With DFT-r2SCAN, we obtain for PtRhGd [#74] an optical absorption per unit volume of a small spherical particle in water between 400 and 700 nm of 13 μm²/μm³ and an optical absorption per unit volume of a small spherical particle in water between 700 and 1350 nm of 3.6 μm²/μm³.

Calculations on Sc2InAl [P4/mmm] with DFT-r2SCAN yield an optical absorption per unit volume of a small spherical particle in water between 400 and 700 nm of 16 μm²/μm³ and an optical absorption per unit volume of a small spherical particle in water between 700 and 1350 nm of 6.8 μm²/μm³.

With DFT-r2SCAN, we obtain for Ru3DyB2 [#191] an optical absorption per unit volume of a small spherical particle in water between 400 and 700 nm of 17 μm²/μm³ and an optical absorption per unit volume of a small spherical particle in water between 700 and 1350 nm of 4.5 μm²/μm³.

With DFT-r2SCAN, we obtain for Sr2Ca6IrPt [Fm-3m] an optical absorption per unit volume of a small spherical particle in water between 400 and 700 nm of 39 μm²/μm³ and an optical absorption per unit volume of a small spherical particle in water between 700 and 1350 nm of 8.7 μm²/μm³.

Calculations on PdSr [#62] with DFT-r2SCAN yield an optical absorption per unit volume of a small spherical particle in water between 400 and 700 nm of 25 μm²/μm³ and an optical absorption per unit volume of a small spherical particle in water between 700 and 1350 nm of 6.9 μm²/μm³.

Calculations on WTa [#8] with DFT-r2SCAN yield an optical absorption per unit volume of a small spherical particle in water between 400 and 700 nm of 12 μm²/μm³ and an optical absorption per unit volume of a small spherical particle in water between 700 and 1350 nm of 5.1 μm²/μm³.

Calculations on Zr2HfSc3 [#59] with DFT-r2SCAN yield an optical absorption per unit volume of a small spherical particle in water between 400 and 700 nm of 20 μm²/μm³ and an optical absorption per unit volume of a small spherical particle in water between 700 and 1350 nm of 5.0 μm²/μm³.

With DFT-r2SCAN, we obtain for Pd12Y4Si [#229] an optical absorption per unit volume of a small spherical particle in water between 400 and 700 nm of 13 μm²/μm³ and an optical absorption per unit volume of a small spherical particle in water between 700 and 1350 nm of 4.6 μm²/μm³.

With DFT-r2SCAN, we obtain for Cu2Pd5Mg [#139] an optical absorption per unit volume of a small spherical particle in water between 400 and 700 nm of 21 μm²/μm³ and an optical absorption per unit volume of a small spherical particle in water between 700 and 1350 nm of 4.5 μm²/μm³.

With DFT-r2SCAN, we obtain for Ga2PtPd2 [#36] an optical absorption per unit volume of a small spherical particle in water between 400 and 700 nm of 17 μm²/μm³ and an optical absorption per unit volume of a small spherical particle in water between 700 and 1350 nm of 5.5 μm²/μm³.

Calculations on GaZrMg2 [#123] with DFT-r2SCAN yield an optical absorption per unit volume of a small spherical particle in water between 400 and 700 nm of 16 μm²/μm³ and an optical absorption per unit volume of a small spherical particle in water between 700 and 1350 nm of 5.4 μm²/μm³.

With DFT-r2SCAN, we obtain for Sc5SiSe5 [C2/m] an optical absorption per unit volume of a small spherical particle in water between 400 and 700 nm of 11 μm²/μm³ and an optical absorption per unit volume of a small spherical particle in water between 700 and 1350 nm of 5.1 μm²/μm³.

With DFT-r2SCAN, we obtain for ZnZr2 [#139] an optical absorption per unit volume of a small spherical particle in water between 400 and 700 nm of 13 μm²/μm³ and an optical absorption per unit volume of a small spherical particle in water between 700 and 1350 nm of 4.5 μm²/μm³.

Calculations on GaZn3La [#107] with DFT-r2SCAN yield an optical absorption per unit volume of a small spherical particle in water between 400 and 700 nm of 16 μm²/μm³ and an optical absorption per unit volume of a small spherical particle in water between 700 and 1350 nm of 6.5 μm²/μm³.

Calculations on TiVMn [Imma] with DFT-r2SCAN yield an optical absorption per unit volume of a small spherical particle in water between 400 and 700 nm of 11 μm²/μm³ and an optical absorption per unit volume of a small spherical particle in water between 700 and 1350 nm of 3.3 μm²/μm³.

Calculations on Bi4SnIn6 [#187] with r²SCAN+rVV10 yield an optical absorption per unit volume of a small spherical particle in water between 400 and 700 nm of 7.3 μm²/μm³ and an optical absorption per unit volume of a small spherical particle in water between 700 and 1350 nm of 1.8 μm²/μm³.